{"formula": "Ni2CuTi", "sg": "I4/mmm", "xc": "vdW-DF-cx", "remark": "doubtful: it includes the strain energy of another functional's geometry", "formation energy per atom [eV atom⁻¹]": -0.37}
{"formula": "Mg3HgTe4", "sg": "P-43m", "xc": "HSE06", "formation energy per atom [eV atom⁻¹]": -0.85}
{"formula": "CaNiAu", "sg": "Imma", "xc": "PBEsol", "formation energy per atom [eV atom⁻¹]": -0.45}
{"formula": "PbMg4S3Se2", "sg": "C2/m", "xc": "LDA", "remark": "doubtful: it includes the strain energy of another functional's geometry", "formation energy per atom [eV atom⁻¹]": -1.18}
{"formula": "Fe2Co", "sg": "P-3m1", "xc": "r2SCAN", "formation energy per atom [eV atom⁻¹]": -0.17}
{"formula": "Cd3HgTl4Cl4", "sg": "I-42m", "xc": "HSE06", "formation energy per atom [eV atom⁻¹]": -0.60}
{"formula": "Ti2HfNbRu4", "sg": "P4/mmm", "xc": "r2SCAN", "formation energy per atom [eV atom⁻¹]": -0.69}
{"formula": "K4GaI5", "sg": "I4", "xc": "SCAN", "remark": "doubtful: it includes the strain energy of another functional's geometry", "formation energy per atom [eV atom⁻¹]": -1.52}
{"formula": "In2Ga3AsBi4", "sg": "R3m", "xc": "AM05", "remark": "doubtful: it includes the strain energy of another functional's geometry", "formation energy per atom [eV atom⁻¹]": 0.01}
{"formula": "HgBeZn2S2Se2", "sg": "P2", "xc": "r²SCAN-L", "formation energy per atom [eV atom⁻¹]": -0.68}
{"formula": "Zr3IrRhNiAl3", "sg": "P-6", "xc": "PET-OMat-S (machine-learned potential)", "formation energy per atom [eV atom⁻¹]": -0.82}
{"formula": "InAl2P3", "sg": "Pmn2_1", "xc": "PET-OMAD-S (machine-learned potential)", "formation energy per atom [eV atom⁻¹]": -0.44}